* 4-atom aluminum nucleus on α-cristobalite SiO$_2$(101) bearing 4.9 single (non-geminal) silanols per nm², unreacted adsorbed state: HSE06+D3(BJ)//r2SCAN+rVV10 (remark: the same calculation in r2SCAN+rVV10 missed its lab check; may include a change of the surface itself; rests on an intact structure that is metastable against reacting with the surface; the flat form isn't level) energy of the heaped or upright form less the flat-lying form -0.06 eV
* hydroxylated α-Al$_2$O$_3$(0001) slab carrying 15.3 bridging OH groups per square nanometer of surface, P atom (bonded to 5 F, and to O of the surface) of intact adsorbed PF5, coverage 0.73 × 10¹⁴ cm⁻²: PBEsol ΔSCF on r2SCAN+rVV10 geometries (remark: not checked against measurements; at best metastable, as a reacted form is lower; a bond of the surface opens) XPS chemical shift of P 2p3/2 vs. P bonded to 5 F in PF$_5$(g) -3.72 eV
* a regular Si-Si bond near the interface of Si4O5N2 on Si(001), 0.1 Å into the amorphous Si4O5N2 from interface 2, total charge 0, reaction: among the atoms of Si-Si + H2O, a step that breaks Si-Si and O-H and forms Si-H, Si-O and Si-H: RPBE + transition-state theory with a kT/h prefactor (remark: one path at one site in one model; a more direct path may be much lower; not checked against measurements) log10 of the ZPE-corrected forward rate constant in s⁻¹ at 125 °C -8.5, log10 of the ZPE-corrected forward rate constant in s⁻¹ at 400 °C 0.5, base-10 logarithm of the reverse rate constant (s⁻¹) including zero-point energy at 125 °C 6.9, base-10 logarithm of the reverse rate constant (s⁻¹) including zero-point energy at 400 °C 9.6
* IrSi in Pnma, No. 62, suspended (100)-oriented film, 0.55 nm in thickness,, [010] transport at 300 K, 6 atomic layers, two Si-terminated surfaces with an as-cut outer Si–Ir interlayer distance of 1.00 Å: RPBE on rescaled r2SCAN geometries (remark: not checked against measurements) Sharvin conductance per unit width with E$_F$ shifted by -0.2 eV 5.62 G₀/nm, Sharvin conductance per unit width with E$_F$ shifted by -0.1 eV 5.00 G₀/nm, Sharvin conductance per unit width with E$_F$ shifted by +0.1 eV 2.03 G₀/nm, Sharvin conductance per unit width with E$_F$ shifted by +0.2 eV 3.27 G₀/nm